Calculations on the reaction O-[C2H6ClSi]* + MoCl5 → O-MoCl4* + [C2H6ClSi]Cl at a full inhibitor layer of dichlorodimethylsilane (bound by SiMe2Cl2 + H* → SiC2H6Cl* + HCl; 2.8 per nm²) on amorphous SiO2 surface with an OH density of 4.1 nm⁻² (1.45 nm² cell, gas at 10 Pa) with transition-state theory on optB88-vdW//r2SCAN+rVV10 (remark: not checked against measurements; an unconfirmed saddle; one patch of a glass that a learned potential made; the slab has a lower form; with estimated vibrations) yield a base-10 logarithm of the per-site net rate in s⁻¹ at 250 °C, assuming no competing reactions of -19.6, a base-10 logarithm of the per-site net rate in s⁻¹ at 400 °C, assuming no competing reactions of -15.7 and a base-10 logarithm of the per-site net rate in s⁻¹ at 550 °C, assuming no competing reactions of -13.2.

Calculations on the reaction AlEt3 → AlEt2* + Et* (AlEt3 = triethylaluminium) at a full inhibitor layer of (dimethylamino)trimethylsilane (bound by SiMe3(NMe2) → SiC5H14N* + ½ H2; 1.9 per nm²) on Ru(0001) (clean surface) (1.57 nm² cell, gas at 10 Pa) with transition-state theory on optB88-vdW//r2SCAN+rVV10 (remark: not checked against measurements; from a constrained structure, not a true saddle; the inhibitors move aside, over an unknown barrier; the product can fall back, so it assumes a further step that takes 1 s; the top may be a constrained point on the way into the layer; with estimated vibrations) yield a base-10 logarithm of the per-site net rate in s⁻¹ at 150 °C, assuming no competing reactions of -1.2, a base-10 logarithm of the per-site net rate in s⁻¹ at 250 °C, assuming no competing reactions of -3.8 and a base-10 logarithm of the per-site net rate in s⁻¹ at 350 °C, assuming no competing reactions of -5.7.

With transition-state theory on HSE06-D3(BJ)//r2SCAN+rVV10, we obtain for the reaction [C2H3O2]* + AlMe2(OiPr) → Me* + [C2H3O2]AlMe(OiPr)* (AlMe2(OiPr) = isopropoxodimethylaluminium) at a full inhibitor layer of acetic acid (bound by AcOH + OH* → C2H3O2* + H2O; 5.4 per nm²), less one molecule per cell, on amorphous Al2O3 with 7.2 OH per nm² (1.11 nm² cell, gas at 10 Pa) (remark: not checked against measurements; an unconfirmed saddle; one patch of a glass that a learned potential made; the product can fall back, so it assumes a further step that takes 1 s; the reference layer relaxed to a lower form; the slab has a lower form; with estimated vibrations) a base-10 logarithm of the per-site net rate in s⁻¹ at 150 °C, assuming no competing reactions of -14.9, a base-10 logarithm of the per-site net rate in s⁻¹ at 250 °C, assuming no competing reactions of -14.0 and a base-10 logarithm of the per-site net rate in s⁻¹ at 350 °C, assuming no competing reactions of -14.5.

With transition-state theory on optB88-vdW//r2SCAN+rVV10, we obtain for the reaction [C4H10O3Si]H* + Hf(NMe2)4 → [C4H10O3Si]Hf(NMe2)3* + HNMe2 (Hf(NMe2)4 = tetrakis(dimethylamido)hafnium) at a full inhibitor layer of butyltrihydroxysilane (bound by Si(nBu)(OH)3 + NH2* → SiC4H11O3* + NH3; 3.4 per nm²), less one molecule per cell, on amorphous Si3N4, surface groups: 4.3 NH2/nm² + 4.3 NH/nm² (1.16 nm² cell, gas at 10 Pa) (remark: not checked against measurements; an unconfirmed saddle; its edge-sharing tetrahedra may be unusually reactive; one patch of a glass that a learned potential made; the reference layer relaxed to a lower form; the separated products may be too high; the slab has a lower form; with estimated vibrations) a base-10 logarithm of the per-site net rate in s⁻¹ at 150 °C, assuming no competing reactions of 4.1, a base-10 logarithm of the per-site net rate in s⁻¹ at 250 °C, assuming no competing reactions of 4.1 and a base-10 logarithm of the per-site net rate in s⁻¹ at 350 °C, assuming no competing reactions of 4.0.

With transition-state theory on rev-vdW-DF2//r2SCAN+rVV10, we obtain for the reaction [C5H14NSi]* + Si2Cl6 → Cl* + [C5H14NSi]Si(SiCl3)Cl2* at a full inhibitor layer of (dimethylamino)trimethylsilane (bound by SiMe3(NMe2) → SiC5H14N* + ½ H2; 2.0 per nm²) on W(110) (clean surface) (1.48 nm² cell, gas at 10 Pa) (remark: not checked against measurements; an unconfirmed saddle; the product can fall back, so it assumes a further step that takes 1 s; with estimated vibrations) a base-10 logarithm of the per-site net rate in s⁻¹ at 250 °C, assuming no competing reactions of -14.2, a base-10 logarithm of the per-site net rate in s⁻¹ at 400 °C, assuming no competing reactions of -14.2 and a base-10 logarithm of the per-site net rate in s⁻¹ at 550 °C, assuming no competing reactions of -14.2.

With transition-state theory on optB88-vdW//r2SCAN+rVV10, we obtain for the reaction MoCl5 → MoCl4* + Cl* at a full inhibitor layer of CF3COOH (bound by CF3COOH → C2OF3* + O* + ½ H2; 3.9 per nm²) on Mo(110) (clean surface) (1.54 nm² cell, gas at 10 Pa) (remark: not checked against measurements; a product has no bond to the surface, and might desorb; from a constrained structure, not a true saddle; the inhibitors move aside, over an unknown barrier; the product can fall back, so it assumes a further step that takes 1 s; with estimated vibrations) a base-10 logarithm of the per-site net rate in s⁻¹ at 250 °C, assuming no competing reactions of -0.2, a base-10 logarithm of the per-site net rate in s⁻¹ at 400 °C, assuming no competing reactions of -3.4 and a base-10 logarithm of the per-site net rate in s⁻¹ at 550 °C, assuming no competing reactions of -5.3.

With transition-state theory on ωB97M-V//r2SCAN+rVV10, we obtain for the reaction C3H9Si* + H2O → C3H10OSi + H* at a full inhibitor layer of methoxytrimethylsilane (bound by SiMe3(OMe) + H* → SiC3H9* + CH4O; 2.5 per nm²) on amorphous HfO2 surface with an OH density of 6.7 nm⁻² (1.19 nm² cell, gas at 10 Pa) (remark: r2SCAN+rVV10 missed its lab check on layers' densities and losses; one patch of a glass that a learned potential made; with estimated vibrations) a base-10 logarithm of the per-site net rate in s⁻¹ at 150 °C, assuming no competing reactions of -13.8, a base-10 logarithm of the per-site net rate in s⁻¹ at 250 °C, assuming no competing reactions of -11.1, a base-10 logarithm of the per-site net rate in s⁻¹ at 350 °C, assuming no competing reactions of -9.2 and a base-10 logarithm of the per-site net rate in s⁻¹ at 450 °C, assuming no competing reactions of -7.9.

With transition-state theory on optB88-vdW//r2SCAN+rVV10, we obtain for the reaction Ru(tmm)(CO)3 → Ru(tmm)(CO)2* + CO (Ru(tmm)(CO)3 = tricarbonyl(trimethylenemethane)ruthenium) at a full inhibitor layer of acetylacetone (enol) (bound by Hacac + OH* → C5H7O2* + H2O; 3.1 per nm²), less one molecule per cell, on amorphous Ta2O5 with 4.7 OH per nm² (1.27 nm² cell, gas at 10 Pa) (remark: not checked against measurements; an unconfirmed saddle; one patch of a glass that a learned potential made; the slab has a lower form; with estimated vibrations) a base-10 logarithm of the per-site net rate in s⁻¹ at 150 °C, assuming no competing reactions of -6.1, a base-10 logarithm of the per-site net rate in s⁻¹ at 250 °C, assuming no competing reactions of -4.9 and a base-10 logarithm of the per-site net rate in s⁻¹ at 350 °C, assuming no competing reactions of -4.0.

With transition-state theory on rev-vdW-DF2//r2SCAN+rVV10, we obtain for the reaction WF6 → WF5* + F* at a full inhibitor layer of bis(dimethylamino)dimethylsilane (bound by SiMe2(NMe2)2 → SiC4H12N* + C2H6N*; 1.1 per nm²), less one molecule per cell, on TiN (100), bare (1.78 nm² cell, gas at 10 Pa) (remark: not checked against measurements; its electronic state is in doubt; with estimated vibrations) a base-10 logarithm of the per-site net rate in s⁻¹ at 250 °C, assuming no competing reactions of 4.1, a base-10 logarithm of the per-site net rate in s⁻¹ at 400 °C, assuming no competing reactions of 4.1 and a base-10 logarithm of the per-site net rate in s⁻¹ at 550 °C, assuming no competing reactions of 4.0.